[r2SCAN+rVV10] AgAsInO5 (P-1): D_calc = 6.02 g/cm^3, energy relative to competing phases = 216 meV per atom, energy of cohesion = 3.97 eV atom⁻¹
[r²SCAN] Ag2AlBO4 (P21/c): D_calc = 5.05 g/cm^3, energy relative to competing phases = 68 meV per atom, energy of cohesion = 5.23 eV atom⁻¹
[r2SCAN+rVV10] Ru3AlSb4 (Pmn21): D_calc = 8.78 g/cm^3, energy relative to competing phases = 74 meV per atom, energy of cohesion = 4.70 eV atom⁻¹, density of states at the Fermi level = 0.16 per eV per atom
[r²SCAN] Ge3InN5 (P212121): D_calc = 5.55 g/cm^3, energy relative to competing phases = 63 meV per atom, energy of cohesion = 4.31 eV atom⁻¹
[r²SCAN] Ba3O5Zn2 (C2): D_calc = 5.85 g/cm^3, energy relative to competing phases = 20 meV per atom, energy of cohesion = 4.68 eV atom⁻¹
[r²SCAN] Y2Cr3Sn5 (Pmma): D_calc = 6.84 g/cm^3, energy relative to competing phases = 23 meV per atom, energy of cohesion = 3.86 eV atom⁻¹, density of states at the Fermi level = 0.28 per eV per atom
[r²SCAN] B4Mg5 (R-3m): D_calc = 2.23 g/cm^3, energy relative to competing phases = 10 meV per atom, energy of cohesion = 3.81 eV atom⁻¹, density of states at the Fermi level = 0.23 per eV per atom
[r²SCAN] Al2FeN4Sc (Pc): D_calc = 3.78 g/cm^3, energy of cohesion = 5.63 eV atom⁻¹
[r2SCAN+rVV10] Ga2O3 (gallium oxide) (Cmc21): D_calc = 4.43 g/cm^3, energy relative to competing phases = 133 meV per atom, energy of cohesion = 4.94 eV atom⁻¹; vs lab value: Ga2O3 (C2/m): cohesive energy 4.94 eV per atom (heats of formation); Ga2O3 (alpha, R-3c): density 6.44 g/cm³
[r²SCAN] GeO3Ru (R-3): D_calc = 7.17 g/cm^3, energy relative to competing phases = 362 meV per atom, energy of cohesion = 4.83 eV atom⁻¹
[r²SCAN] AlCoPt (Cmcm): D_calc = 11.51 g/cm^3, energy relative to competing phases = 143 meV per atom, energy of cohesion = 5.26 eV atom⁻¹, density of states at the Fermi level = 0.40 per eV per atom
[r²SCAN] IrB (iridium monoboride) (I41md): D_calc = 15.92 g/cm^3, energy relative to competing phases = 42 meV per atom, energy of cohesion = 6.88 eV atom⁻¹, density of states at the Fermi level = 0.36 per eV per atom